Simulation summary

| Compound | Symmetry | System | Method | D(E) averaged from about 0.2 eV below to about 0.2 eV above E_F [states/eV per atom] | Mean Fermi velocity ⟨v_F⟩ [10⁵ m/s] | Energy relative to the unstrained structure [meV/atom] | Uniaxial stress (tension positive) [GPa] |
|---|---|---|---|---|---|---|---|
| YNiB2 | Amm2 | +2.25% uniaxial strain along [100] | DFT (PBEsol) | 0.659 | 2.559 | 3.406 | 3.614 |